{"compound": "F", "space_group": "P63/m", "system": "at 4 GPa", "method": "r²SCAN+D3(BJ)", "remark": "doubtful: two programs disagree under rVV10", "volume [Å³/atom]": 12.2}